First-principles data

Sc4MgRhIr2 (R-3m) by r2SCAN meta-GGA -> zz component of the Ir electric-field-gradient tensor in its principal axis system -3.13 ×10²¹ V/m², (V_xx − V_yy)/V_zz at the Ir site 0.00, modulus of the iridium nuclear quadrupole coupling e²Qq/h 61.8 MHz, highest ν_NQR(Ir) 30.9 MHz
Pd2Pt (I4/mmm) by r2SCAN meta-GGA -> zz component of the Pd electric-field-gradient tensor in its principal axis system 0.20 ×10²¹ V/m², modulus of the palladium nuclear quadrupole coupling e²Qq/h 3.11 MHz, highest ν_NQR(Pd) 0.934 MHz, zz component of the Pt electric-field-gradient tensor in its principal axis system -0.47 ×10²¹ V/m², (V_xx − V_yy)/V_zz at the Pt site 0.00
SnIrSe4 (tin iridium selenide) (No. 12) by r2SCAN+rVV10 -> zz component of the Ir electric-field-gradient tensor in its principal axis system -10.3 ×10²¹ V/m², (V_xx − V_yy)/V_zz at the Ir site 0.14, modulus of the iridium nuclear quadrupole coupling e²Qq/h 204 MHz, highest ν_NQR(Ir) 102 MHz
AcOsH5 (actinium osmium hydride) (No. 63) by r2SCAN meta-GGA -> zz component of the Os electric-field-gradient tensor in its principal axis system 47.4 ×10²¹ V/m², (V_xx − V_yy)/V_zz at the Os site 0.06, modulus of the osmium nuclear quadrupole coupling e²Qq/h 985 MHz, highest ν_NQR(Os) 493 MHz
La5SnGe2 (lanthanum tin germanide) (No. 140) by r2SCAN meta-GGA -> zz component of the Sn electric-field-gradient tensor in its principal axis system -1.16 ×10²¹ V/m², (V_xx − V_yy)/V_zz at the Sn site 0.00, zz component of the Ge electric-field-gradient tensor in its principal axis system -4.98 ×10²¹ V/m², (V_xx − V_yy)/V_zz at the Ge site 0.86, modulus of the germanium nuclear quadrupole coupling e²Qq/h 23.6 MHz, highest ν_NQR(Ge) 3.69 MHz
Mg-Rh-Ir compound Mg6Rh5Ir (No. 71) by r2SCAN meta-GGA -> zz component of the Ir electric-field-gradient tensor in its principal axis system -0.88 ×10²¹ V/m², (V_xx − V_yy)/V_zz at the Ir site 0.38, modulus of the iridium nuclear quadrupole coupling e²Qq/h 17.4 MHz, highest ν_NQR(Ir) 8.91 MHz
CaPtSi2 (calcium platinum silicide) (No. 63) by r2SCAN meta-GGA -> zz component of the Pt electric-field-gradient tensor in its principal axis system -11.2 ×10²¹ V/m², (V_xx − V_yy)/V_zz at the Pt site 0.17
YPt2Ge (yttrium platinum germanide) (No. 63) by r2SCAN meta-GGA -> zz component of the Pt electric-field-gradient tensor in its principal axis system 15.5 ×10²¹ V/m², (V_xx − V_yy)/V_zz at the Pt site 0.86
Tl8HgS4 (thallium mercury sulfide) (No. 166) by r2SCAN+rVV10 -> zz component of the Hg electric-field-gradient tensor in its principal axis system 3.14 ×10²¹ V/m², (V_xx − V_yy)/V_zz at the Hg site 0.00, modulus of the mercury nuclear quadrupole coupling e²Qq/h 29.4 MHz, highest ν_NQR(Hg) 14.7 MHz
BaMg4Au (Pmma) by r2SCAN meta-GGA -> zz component of the Au electric-field-gradient tensor in its principal axis system 7.39 ×10²¹ V/m², (V_xx − V_yy)/V_zz at the Au site 0.42
Cr4Rh5Ir4 (I4/m) by r2SCAN meta-GGA -> zz component of the Ir electric-field-gradient tensor in its principal axis system 1.76 ×10²¹ V/m², (V_xx − V_yy)/V_zz at the Ir site 0.48
Hf-Pt-Sn compound HfPt9Sn2 (No. 123) by r2SCAN meta-GGA -> zz component of the Hf electric-field-gradient tensor in its principal axis system -0.71 ×10²¹ V/m², modulus of the hafnium nuclear quadrupole coupling e²Qq/h 58.0 MHz, highest ν_NQR(Hf) 12.4 MHz
Ca-Mg-Ni compound Ca3MgNi (No. 12) by r2SCAN meta-GGA -> zz component of the Mg electric-field-gradient tensor in its principal axis system 0.66 ×10²¹ V/m², (V_xx − V_yy)/V_zz at the Mg site 0.77, modulus of the magnesium nuclear quadrupole coupling e²Qq/h 3.18 MHz, highest ν_NQR(Mg) 0.874 MHz, zz component of the Ni electric-field-gradient tensor in its principal axis system -0.61 ×10²¹ V/m², (V_xx − V_yy)/V_zz at the Ni site 0.55
La2NiIrB2N2 (No. 115) by r2SCAN meta-GGA -> zz component of the Ir electric-field-gradient tensor in its principal axis system 35.9 ×10²¹ V/m², (V_xx − V_yy)/V_zz at the Ir site 0.00, modulus of the iridium nuclear quadrupole coupling e²Qq/h 709 MHz, highest ν_NQR(Ir) 354 MHz
HgCdF5 (mercury cadmium fluoride) (No. 15) by r2SCAN meta-GGA -> zz component of the Hg electric-field-gradient tensor in its principal axis system -12.5 ×10²¹ V/m², (V_xx − V_yy)/V_zz at the Hg site 0.24, modulus of the mercury nuclear quadrupole coupling e²Qq/h 117 MHz, highest ν_NQR(Hg) 58.9 MHz
Ag2HgGeSe4 (No. 121) by r2SCAN+rVV10 -> zz component of the Hg electric-field-gradient tensor in its principal axis system 13.4 ×10²¹ V/m², (V_xx − V_yy)/V_zz at the Hg site 0.00, modulus of the mercury nuclear quadrupole coupling e²Qq/h 125 MHz, highest ν_NQR(Hg) 62.6 MHz
Zr-Nb-Pt compound Zr2NbPt (No. 40) by r2SCAN meta-GGA -> zz component of the Pt electric-field-gradient tensor in its principal axis system -2.99 ×10²¹ V/m², (V_xx − V_yy)/V_zz at the Pt site 0.11
MnAuAsO (No. 129) by r2SCAN meta-GGA -> zz component of the Au electric-field-gradient tensor in its principal axis system 3.93 ×10²¹ V/m², (V_xx − V_yy)/V_zz at the Au site 0.00
Sc-Ir-Ag compound Sc6IrAg5 (No. 71) by r2SCAN meta-GGA -> zz component of the Ir electric-field-gradient tensor in its principal axis system -6.12 ×10²¹ V/m², (V_xx − V_yy)/V_zz at the Ir site 0.21, modulus of the iridium nuclear quadrupole coupling e²Qq/h 121 MHz, highest ν_NQR(Ir) 60.8 MHz
Y6Au2TeSe3 (No. 12) by r2SCAN+rVV10 -> zz component of the Au electric-field-gradient tensor in its principal axis system -26.4 ×10²¹ V/m², (V_xx − V_yy)/V_zz at the Au site 0.56, modulus of the gold nuclear quadrupole coupling e²Qq/h 350 MHz, highest ν_NQR(Au) 184 MHz
La-Ni-Pt-Ga compound La2Ni3PtGa4 (No. 115) by r2SCAN meta-GGA -> zz component of the Pt electric-field-gradient tensor in its principal axis system 6.09 ×10²¹ V/m², (V_xx − V_yy)/V_zz at the Pt site 0.00
YCu2PuO2S2 (No. 99) by r2SCAN meta-GGA -> zz component of the Y electric-field-gradient tensor in its principal axis system 7.55 ×10²¹ V/m², (V_xx − V_yy)/V_zz at the Y site 0.12, zz component of the Cu electric-field-gradient tensor in its principal axis system 0.59 ×10²¹ V/m², (V_xx − V_yy)/V_zz at the Cu site 0.64, modulus of the copper nuclear quadrupole coupling e²Qq/h 3.15 MHz, highest ν_NQR(Cu) 1.68 MHz
Ir-Pt-Sn compound IrPtSn2 (No. 164) by r2SCAN meta-GGA -> zz component of the Ir electric-field-gradient tensor in its principal axis system -24.5 ×10²¹ V/m², (V_xx − V_yy)/V_zz at the Ir site 0.00, modulus of the iridium nuclear quadrupole coupling e²Qq/h 483 MHz, highest ν_NQR(Ir) 242 MHz, zz component of the Pt electric-field-gradient tensor in its principal axis system -30.2 ×10²¹ V/m², (V_xx − V_yy)/V_zz at the Pt site 0.00
ZrRu2IrB (zirconium ruthenium iridium boride) (No. 123) by r2SCAN meta-GGA -> zz component of the Ru electric-field-gradient tensor in its principal axis system -5.19 ×10²¹ V/m², (V_xx − V_yy)/V_zz at the Ru site 0.84